Calculated properties

CaAl2TiO6 in I-42m was studied in PBE, where its density equals 4.056 g/cm³, its mean distance to the nearest neighbour equals 1.943 Å, its lattice constant a equals 5.180 Å, its lattice constant c equals 7.262 Å and its mean distance from the Ca site to its 20 nearest neighbours equals 2.841 Å. Within PET-MAD-S 1.6 (machine-learned potential), SnHfO4 in #65 is found to have a volume of 12.3 Å³ per atom.